{"compound": "amorphous ternary oxide containing indium and gallium in a mole ratio of 1 to 1", "system": "O atom (bonded to 3 In and 1 Ga; 3.95 Å from the defect) at interstitial H (charge +1; as a hydroxyl; nearest metals Ga at 2.5 Å, In at 2.6 Å, Ga at 2.6 Å, Ga at 2.7 Å and In at 2.8 Å)", "method": "r²SCAN", "remark": "such values missed their lab check; a learned potential made the glass; includes a lasting rearrangement of the glass", "¹⁷O quadrupolar coupling constant C_Q [MHz]": -2.27, "asymmetry parameter of the nuclear quadrupole interaction": 0.82}
{"compound": "amorphous ternary oxide containing gallium and zinc in a mole ratio of 1 to 2", "system": "Zn atom (bonded to 4 O; 3.67 Å from the defect) at an O vacancy holding one H (charge -1; as H on metal; the missing O was bonded to 1 Ga and 3 Zn; nearest metals Ga at 1.7 Å, Zn at 1.9 Å, Zn at 2.1 Å, Zn at 2.3 Å and Ga at 3.5 Å)", "method": "LAK on r²SCAN geometries", "remark": "such values missed their lab check; a learned potential made the glass; metals trap two of the electrons, and in HSE06 such forms are almost never as stable as charge +1", "⁶⁷Zn quadrupole coupling constant (C_Q) [MHz]": -6.8}
{"compound": "hydroxylated (101) face of α-cristobalite SiO2 with 4.9 OH nm⁻² present as single silanols", "system": "band of the Si-O stretch of OH bonded to Si (mixed with the motion of the slab's own bonds; the lower in wavenumber of 2 such; one mode per cell) at the reacting site after the step O-SiMe3* + ZrCl4 → O-ZrCl3* + SiMe3Cl (earlier: SiMe3(NMe2) binds at O-H and loses NMe2 as HNMe2), computational cell 1.6 nm² in area", "method": "rev-vdW-DF2", "remark": "such values missed their lab check in r2SCAN+rVV10; the product may have lower forms", "harmonic frequency [cm-1]": 904}
{"compound": "bixbyite yttrium sesquioxide", "system": "complex of fluorine substituting for oxygen and hafnium substituting for yttrium, charge -2, spin 1, on the Y site with 6 O at a mean 2.28 Å, about C1 symmetry, nucleus: Hf with 5 O at 2.09 to 2.24 Å, part of the defect, 3.72 Å from the atom with the most spin", "method": "DD-PBE0 on HSE06 geometries", "remark": "hardly checked against measurements for such a metal; the isotropic part lacks core polarization", "A_iso(¹⁷⁷Hf) [MHz]": -8.96, "axial part (A∥ − A_iso)/2 of the ¹⁷⁷Hf hyperfine tensor [MHz]": 4.15}
{"compound": "bixbyite In2O3", "space_group": "Ia-3", "system": "N on O's site next to a vacancy of O, net spin 0 μB at charge +3 and 1 μB at charge +2, in a metastable form at charge +2", "method": "DD-r²SCAN", "remark": "one charge is never the lowest (negative U); the pair isn't bound at some charges; from an extrapolated curve; such values missed their lab check", "Franck–Condon energy EFC in final charge state +2, from the ground-state geometry of initial charge state +3 [eV]": 0.57, "Huang–Rhys S of the final charge state +2 after a vertical transition at the geometry of charge state +3": 22}
{"compound": "(-111)-oriented monoclinic HfO2 after surface hydroxylation (2.3 × 10¹⁴ terminal and 2.3 × 10¹⁴ bridging OH groups/cm²)", "system": "surface O atom (bonded to 2 Hf, and to Hf of the adsorbate; 0.7 Å below the adsorbate-free surface's top heavy atom) beside the adsorbed product of the step O-H* + O-Hf(OtBu)3* → (O)2Hf(OtBu)2* + tBuOH (earlier: Hf(OtBu)4 binds at O-H and loses OtBu as tBuOH), θ = 0.76 nm⁻²", "method": "r²SCAN ΔSCF on r²SCAN+rVV10 geometries", "remark": "its lab check passed, but had no case like this; the product may have lower forms", "O 1s BE (vs. E_vac of the adsorbate-free surface, one-point calibration to experiment) [eV]": 535.13, "O 1s CLS relative to the substrate component [eV]": -0.07, "initial-state term of ΔEB(O 1s) relative to the substrate line [eV]": -0.16, "O 1s final-state shift vs. the substrate line [eV]": 0.09}
{"compound": "TaN (tantalum(III) nitride)", "space_group": "P-6m2", "system": "iridium diffusion by exchange with a vacancy, substitutional on the Ta site, paired with V_Ta", "method": "r²SCAN", "Bader charge on Ir at the saddle point [e]": 0.25, "magnetic moment of Ir at the transition state [μB]": 0, "relaxation volume at the saddle point [Å^3]": 0.0, "nearest iridium-nitrogen distance at the transition state [Å]": 2.16, "nearest iridium-tantalum distance at the transition state [Å]": 2.64}
{"compound": "W3 cluster adsorbed on the clean (001) surface of monoclinic WO3", "system": "lowest-energy 3D or upright configuration", "method": "r²SCAN+rVV10", "remark": "may include a change of the surface itself; an atom lies within the surface", "min. d(W–W), intracluster [Å]": 2.40, "distance to the nearest surface O atom [Å]": 1.88, "total Bader charge of the cluster [e]": 3.41, "cluster net spin magnetic moment from Hirshfeld analysis [μB]": 0.8, "cluster–support adhesion energy, E_adh (gas-phase cluster fixed in the adsorbed geometry as reference, positive for binding) [eV]": 10.99}
{"compound": "PtAl2 (platinum dialuminide)", "space_group": "Fm-3m", "system": "zirconium substituting for platinum, element-rich limits at μi = μi(pure element) or where a vacancy formation energy reaches zero, other compounds neglected", "method": "optB86b-vdW on r²SCAN geometries", "remark": "not checked against measurements", "defect formation energy of dissolved Zr, Pt-rich chemical potentials, bulk Zr reference [eV]": 4.27, "defect formation energy of dissolved Zr, Al-rich chemical potentials, bulk Zr reference [eV]": 1.62}
{"compound": "polar orthorhombic (Pca21) Hf0.5Zr0.5O2 with S on 6.25% of the anion sites", "system": "stress-free, one quasi-random Hf16Zr16O60S4 cell, lowest unconstrained path found for polarization reversal in 32 formula units", "method": "HSE06 on r²SCAN+rVV10 geometries", "remark": "not checked against measurements; the path passes a structure below both polar states", "ferroelectric switching barrier [meV per formula unit]": 22.6}
{"compound": "Ge(100)-(2×1), with one SH and one H on each dimer, and every SH on the same side of the row", "system": "etch step (*Ge)2(*GeH)Ge(SH) + H2O(g) + H2O(g) → (*Ge)2Ge(OH)(SH) + *GeH2 + H2O(g) (H2O breaking the Ge-Ge dimer bond, with a second H2O as the proton's relay), at a site where one Ge atom starts bonded to S at 2.26, Ge at 2.45, Ge at 2.46, Ge at 2.50 Å, 1.28 nm² cell", "method": "ωB97M-V//r²SCAN+rVV10", "remark": "not checked against measurements", "E_ads of both molecules together before reaction (negative if bound) [eV]": -1.01, "overall reaction energy, separated reactants to separated products [eV]": -0.15, "ΔE_rxn (separated reactants → adsorbed products, before desorption) [eV]": -0.53, "desorption energy of the gaseous reaction product [eV]": 0.38}
{"compound": "one F atom replacing one O atom in amorphous In-Zn oxide (In:Zn atomic ratio 2:1)", "system": "O site originally coordinated by two Zn at 1.89 and 1.98 Å and two In at 2.15 and 2.18 Å", "method": "r²SCAN", "remark": "a learned potential made the glass; not checked against measurements; one site in one model; includes a lasting rearrangement of the glass", "reaction energy for filling the oxygen vacancy with ½F2 (charge state +2 → +1, Fermi level at the CBM, negative if favorable) [eV]": -3.67}
{"compound": "free-standing (10-11) film of hexagonal La2O3, space group P-3m1, 6 cation layers thick", "system": "2×1 slab supercell, top and bottom each binding 3 H2O per 55 Å² cell, (hkl) in the 3.9 × 3.9 × 6.1 Å setting", "method": "r²SCAN on r²SCAN+rVV10 geometries", "remark": "not checked against measurements", "relative energy vs. bulk hexagonal P-3m1 phase and free H2O at 0 K [meV per cation]": -116.2}
{"compound": "AuAl2 (gold dialuminide)", "space_group": "Fm-3m", "system": "zirconium diffusion by exchange with a vacancy, substitutional on the Al site, paired with V_Al", "method": "RPBE on r²SCAN geometries", "remark": "the same calculation in r2SCAN missed its lab check", "extrinsic diffusion activation energy (fixed vacancy concentration) [eV]": 0.55}
{"compound": "InP (110) surface, otherwise clean", "system": "reaction AsH2C(CH3)3(g) + CH3* → AsHC(CH3)3* + CH4(g) (exchange with a surface group; the molecule's H atom bonds to the surface group's C atom, and the rest of the molecule stays on the surface) at a surface In atom, H on an adjacent P, 1.47 nm² surface cell", "method": "RPBE//r²SCAN+rVV10", "remark": "not checked against measurements", "reactant adsorption energy (negative if bound) [eV]": -0.10, "reaction energy ΔE, separated reactants → separated products [eV]": -0.74, "ΔE_rxn from the separated reactants to the adsorbed products, prior to desorption [eV]": -0.55, "energy cost of desorbing the gaseous product from the surface [eV]": -0.19}
{"compound": "w-indium mononitride", "system": "interstitial silver, atoms exchanged with reservoirs of the pure elements", "method": "HSE", "remark": "an unsure finite-size correction; a lower state may be missing; not checked against measurements", "defect formation energy at mid-gap [eV]": 2.86, "most stable charge state with the Fermi level at midgap [e]": 1, "formation energy E_f of the defect with charge +1 for a Fermi level at the top of the valence band [eV]": 2.52}